DFT results

Ni₃Ag₃Sn₂ (P4mm), -2.4% (001) biaxial strain | DFT-r2SCAN | out-of-plane strain ε⊥ for the (001) orientation: 4.900 %
HfAu₄Zn (F4̄3m) | DFT-r2SCAN | E_form: 0.02 eV atom⁻¹
ZrS2 (P-6m2) | r2SCAN+D3(BJ) | optical transition energy (median): 4.915 eV
YCuSnS3 (P21/m) | PET-MAD-S 1.6 (machine-learned potential) | atomic volume: 22.1 Å3/atom
InSb₄Te₇ (P3̄m1), +0.8% (0001) biaxial strain | rev-vdW-DF2 | atomic volume: 32.4 Å3/atom
CClF₃ (Cmc2₁), 3 GPa | MS0 (remark: doubtful) | harmonic mean of the directional hole effective masses: 3.255 m0
Zr₂Sn₂S₅Se₃ (P3m1), 2 GPa | r2SCAN+D3(BJ) | atomic volume: 22.6 Å3/atom
C₂H₈N₂ (P2₁/c), 2 GPa | DFT (LDA) | harmonic mean of the directional hole effective masses: 0.903 m0
Mn₂FeSi (F4̄3m) | RPA@PBEsol (remark: doubtful: it includes the strain energy of another functional's geometry) | E_form: -0.30 eV atom⁻¹
Nb₅W₂ (R3̄m) | PET-MAD-S 1.6 (machine-learned potential) | E_form: -0.02 eV atom⁻¹
Ti₃Pt₃Ge₂Si (Imm2), +1.6% (001) biaxial strain | WC | calculated minimum direct energy gap: 1.069 eV
HfTiRhCu₃ (P4mm), at the lattice parameters of HfTiRhAu₃ | DFT-r2SCAN | R at 589 nm: 51.52 % | refractive index at 589 nm: 3.393 | optical extinction coefficient at a wavelength of 589 nm: 2.949 | refractive index at 193 nm: 1.003 | optical extinction coefficient at a wavelength of 193 nm: 2.255
CaLi (Pm-3m) | DFT-HSE06 | elastic constant C44: 10.75 GPa | isotropic Poisson ratio (VRH): 0.285 | isotropic aggregate VP: 4.754 km/s | transverse sound velocity vt of the polycrystalline aggregate: 2.606 km/s | Debye temperature derived from elastic moduli: 271.2 K
SnCo₂SeS₂ (C2/m) | r2SCAN+rVV10 | calculated band gap Eg: 0.00 eV
In₂GaP₂As (Immm), 5 GPa | DFT-PBEsol | atomic volume: 18.7 Å3/atom
V₈Ta (I4/mmm) | MACE-MPA-0 (machine-learned potential) | atomic volume: 13.9 Å3/atom